First-principles data

r2SCAN+rVV10 run on Pb₂Zr₉C₈ [R3̄m, rhombohedral] finished: calculated band-gap energy = 0.00 eV
DFT-r2SCAN run on Os₂YSiC [Cmcm, orthorhombic] finished: calculated band-gap energy = 0.00 eV